First-principles data

compound	space group	case	theory	remark	result
Mn3FePd3Ni	Imm2, No. 44	-	DFT (PBEsol)	not the ground state	maximum first-shell Mn–neighbour separation r_max 2.776 Å
CrMnPGe	Cm, No. 8	-3% [100] uniaxial strain	DFT (PBEsol)	doubtful	maximum first-shell Mn–neighbour separation r_max 2.483 Å; mean transverse normal strain 0.740 %
MnSiO4	Cmmm, No. 65	(001) biaxial strain, ε = +0.5%	DFT (PBE)	-	maximum first-shell Mn–neighbour separation r_max 1.952 Å; strain perpendicular to the (001) plane -0.284 %
ReMn2Cu3Al6	C2/m, No. 12	+4.5% [001] uniaxial strain	DFT (PBE)	-	maximum first-shell Mn–neighbour separation r_max 3.442 Å; mean transverse normal strain -1.325 %
FeB-type MnB	Pnma	-	DFT (PBEsol)	-	maximum first-shell Mn–neighbour separation r_max 2.196 Å
CrMn5GaGe	Amm2	-	DFT (PBEsol)	doubtful	maximum first-shell Mn–neighbour separation r_max 2.697 Å
AuCuMn2Sb2	Cm	+1% uniaxial strain along [001]	DFT (PBE)	-	maximum first-shell Mn–neighbour separation r_max 3.284 Å; mean transverse normal strain -0.378 %
Cd2MnSeTe2	Imm2, No. 44	(001) biaxial strain, ε = -3%	DFT (PBEsol)	-	maximum first-shell Mn–neighbour separation r_max 2.684 Å; strain perpendicular to the (001) plane 4.381 %
β-Mn2V2O7	C2/m	-1.5% uniaxial strain along [100]	r2SCAN meta-GGA	-	maximum first-shell Mn–neighbour separation r_max 2.171 Å; mean transverse normal strain 0.499 %
MnNi2Ge2	Cmcm, No. 63	-	DFT-LDA	doubtful	maximum first-shell Mn–neighbour separation r_max 2.668 Å
MnCoPd2	Pmmm, No. 47	-	DFT (PBE)	-	maximum first-shell Mn–neighbour separation r_max 2.771 Å
MnFe5	P2/m, No. 10	(010) biaxial strain, ε = +1%	DFT (PBEsol)	-	maximum first-shell Mn–neighbour separation r_max 2.428 Å; strain perpendicular to the (010) plane -0.724 %